Calculated properties

alpha-quartz SiO2 [P3221], interstitial Au, charge +2, spin 1/2, about C2 symmetry, nucleus: O with 2 Si at 1.64 to 1.66 Å, 2.47 Å from the atom with the most spin, mean of 2 alike; r2SCAN on HSE06 geometries (remark: in a test radical the isotropic part was over 25% off the all-electron value); a_iso(¹⁷O): -33.5 MHz; ¹⁷O axial hyperfine parameter b with A∥ = a + 2b: -14.7 MHz